Q: What does ωB97X-D3(BJ) give for gaseous SnCl3(OtBu)⁺ (doublet, cation of: (tert-butoxo)trichlorotin) (remark: the ion is at best metastable)?
A: The largest ∠Cl–Sn–O is 105 degrees.